With rVV10, we obtain for TaWS2Se2 (P3m1) (ε_biax = -0.75% in the (0001) plane) (remark: doubtful: the average over energy may be far from the value at the Fermi level itself, and can even change the other way) a mean density of states in a window of roughly ±0.2 eV centred on E_F of 0.458 states/eV per atom.

Calculations on Lu4Bi3P (Pm-3m) with PBE+D4 yield an E_f of -0.9 eV per atom.

With r²SCAN, we obtain for ZrV5CN5 (P3m1) (ε_biax = +1% in the (0001) plane) an a-axis lattice constant of 2.876 angstrom, a unit cell dimension c of 15.61 angstrom, a crystal density of 6.355 g cm⁻³, an average distance from each atom to its closest neighbor of 2.077 angstrom, a shortest N–X distance (X in the first shell) of 2.048 angstrom and a largest N–ligand distance in the first coordination shell of 2.491 angstrom.

Calculations on rock-salt HfN (Fm-3m) (-2.4% biaxial strain in the (001) plane) with optB88-vdW yield a mean density of states in a window of roughly ±0.2 eV centred on E_F of 0.287 states/eV per atom, an average v_F of 11.26 10⁵ m/s, a strain energy of 30.49 meV per atom and an average in-plane stress (tensile positive) of -18.90 GPa.

With MACE-MPA-0 (machine-learned potential), we obtain for CoNi2Si6 (Immm) (-2.4% (001) biaxial strain, out-of-plane dimension fixed) a strain energy of 22.48 meV per atom and an average in-plane stress (tensile positive) of -12.26 GPa.

Calculations on PtPd4CoSi3 (Pm) with GGA-PBEsol yield an a-axis lattice constant of 6.378 angstrom, a b lattice parameter of 3.392 angstrom, a unit cell dimension c of 6.452 angstrom, a crystal density of 10.40 g cm⁻³, an average distance from each atom to its closest neighbor of 2.413 angstrom and an angle between the a and c axes of the conventional cell of 119.1 °.

With SevenNet-0 (machine-learned potential), we obtain for GaGe (I-4m2) an atomic volume of 19 Å³/atom.

With SevenNet-l3i5 (machine-learned potential), we obtain for VPb3 (Pm-3n) an E_f of 0.5 eV per atom.

Calculations on LaPbAlNbO6 (F-43m) (ε_biax = +1% in the (111) plane) with GGA-PBE yield an atomic volume of 12 Å³/atom.

Calculations on HfZrGe2S8 (P2) with GGA-PBEsol yield a calculated minimum direct band gap of 1.115 eV.

Calculations on LiC (Immm) (ε_biax = +1.2% in the (001) plane) with HSE06@PBE yield a calculated band gap of 4.6 eV.

With RPBE, we obtain for a 2D form of GeSb2Se2Te2 (remark: doubtful) an electron affinity (EA) of 5.1 eV.

With HSE06@PBE, we obtain for cubic perovskite calcium hafnate (Pm-3m) (P = 2 GPa) a calculated band gap of 5.3 eV.

With rev-vdW-DF2, we obtain for a sheet of ZrSnS4 (+0.8% uniaxial strain in its plane, at right angles to a shortest lattice vector) a strain energy of 0.428 meV per atom and a uniaxial stress (tension positive) of 0.428 N/m.

With MACE-MPA-0+D3(BJ) (machine-learned potential), we obtain for Td-tantalum iridium telluride (ε_biax = +1% in the (001) plane) an atomic volume of 26 Å³/atom.

Calculations on MgCd2CoO4 (Cm) (uniaxial ε_[001] = -4.5%, ε_⊥ = 0) with GGA-PBEsol yield a magnetic moment per atom of 0.0 Bohr magnetons per atom.

With r²SCAN, we obtain for Ba2TiPbO6 (Amm2) (ε_biax = -1.5% in the (001) plane) an electron effective mass m* of 0.55 m_0.

With PET-OMat-S (machine-learned potential), we obtain for Rb4CuAsBr3 (P-6m2) (remark: without LO-TO splitting) a highest-frequency Γ mode without LO–TO splitting of 396 cm-1.

With PBE+D3(BJ), we obtain for Cu2WS2Se2 (Fmm2) (-0.8% [010] uniaxial strain) a largest Se–ligand distance in the first coordination shell of 2.428 angstrom and a mean strain normal to the load axis of 0.246 %.

With PET-OMAD-S+D3(BJ) (machine-learned potential), we obtain for Ga5P2As3 (I-4m2) (-1% [100] uniaxial strain) a strain energy of 0.677 meV per atom and a uniaxial stress (tension positive) of -1.071 GPa.

Calculations on a 2D form of Ge2Se3S with LDA (remark: doubtful) yield an electron work function of 5.7 eV.

Calculations on tetragonal lead titanate (P4mm) (+1.5% [110] uniaxial strain) with GGA-PBE yield a mean strain normal to the load axis of -0.822 %.

Calculations on HfZrN2 (P4/mmm) with PET-OMat-S (machine-learned potential) (remark: without LO-TO splitting) yield a highest-frequency Γ mode without LO–TO splitting of 486 cm-1.

Calculations on a 2D form of Sc2Sb2S3Te2Se with AM05 (remark: doubtful) yield an ionization potential of 4.6 eV.

With PET-MAD-S 1.6 (machine-learned potential), we obtain for K3RbF4 (Cmmm) an E_f of -2.9 eV per atom.

With GGA-PBEsol, we obtain for InAg3O2 (R-3m) (remark: doubtful) a mean density of states in a window of roughly ±0.2 eV centred on E_F of 0.089 states/eV per atom.

Calculations on HfZr3O8 (P-4m2) (ε_biax = -0.8% in the (001) plane) with SevenNet-0 (machine-learned potential) yield an atomic volume of 11 Å³/atom.

With GGA-PBE, we obtain for a 2D form of Hf2TiS3Se3 an average distance from each atom to its closest neighbor of 2.524 angstrom, a separation of the outermost nuclei along the surface normal of 2.998 angstrom, an a-axis lattice constant of 6.307 angstrom and an average distance from the Hf site to its 6 nearest neighbors of 2.612 angstrom.

Calculations on WNbGe2Si2 (P4mm) with SCAN yield a mean density of states in a window of roughly ±0.2 eV centred on E_F of 0.245 states/eV per atom.

Calculations on BaSnSTe (Pmm2) with WC yield an E_f of -1.1 eV per atom.

Calculations on CaGe2 (P63mc) (+2% biaxial strain in the (0001) plane) with GGA-PBEsol yield an ε_zz (z normal to the (0001) plane) of -1.426 %.

With GGA-PBEsol, we obtain for YTiZr2 (P3m1) a mean density of states in a window of roughly ±0.4 eV centred on E_F of 1.335 states/eV per atom.